Simulation summary

Compound  Method  Remark  Result
reaction NiF* → Ni* + F* on Ni-terminated δ-Ni2Si(100) (axes b < a < c)  harmonic transition-state theory on rev-vdW-DF2  this method missed its lab check on barriers; the saddle is mainly another motion than the bond's breaking  log10 of the forward rate coefficient in s⁻¹ at 200 °C 11.1; log10 of the forward rate coefficient in s⁻¹ at 300 °C 11.4; log10 of the forward rate coefficient in s⁻¹ at 400 °C 11.6; base-10 logarithm of the per-site reverse rate constant in s⁻¹ at 300 °C and unit coverages 6.2
elementary step *SiH2I2 → *SiH2I + *I on the Si/Ti-terminated (131) facet of TiSi2 (C54 structure, a < b < c)  harmonic transition-state theory on r²SCAN+rVV10//rev-vdW-DF2  the same calculation in rev-vdW-DF2 missed its lab check on barriers; an adsorbate has partly split; it probably has a faster way to split  log10 of the forward rate coefficient in s⁻¹ at 200 °C 12.1; log10 of the forward rate coefficient in s⁻¹ at 300 °C 12.1; log10 of the forward rate coefficient in s⁻¹ at 400 °C 12.2
dissociation of adsorbed NH3 into adsorbed NH2 and H on Mo(321)  harmonic transition-state theory on optB88-vdW//rev-vdW-DF2  the same calculation in rev-vdW-DF2 missed its lab check on barriers  log10 of the forward rate coefficient in s⁻¹ at 200 °C 6.4; log10 of the forward rate coefficient in s⁻¹ at 300 °C 7.4; log10 of the forward rate coefficient in s⁻¹ at 400 °C 8.1; base-10 logarithm of the per-site reverse rate constant in s⁻¹ at 300 °C and unit coverages -4.3; log10 of the reaction probability per gas-surface collision at 300 °C 0.0
splitting of surface-bound SiH2SiH2 into 2 surface-bound SiH2 fragments on silicon-terminated Mo5Si3(110)  harmonic transition-state theory on optB88-vdW//rev-vdW-DF2  the same calculation in rev-vdW-DF2 missed its lab check on barriers; the saddle has no imaginary mode on a rigid slab  log10 of the forward rate coefficient in s⁻¹ at 200 °C 8.9; log10 of the forward rate coefficient in s⁻¹ at 300 °C 9.5; log10 of the forward rate coefficient in s⁻¹ at 400 °C 9.9; base-10 logarithm of the per-site reverse rate constant in s⁻¹ at 300 °C and unit coverages 7.6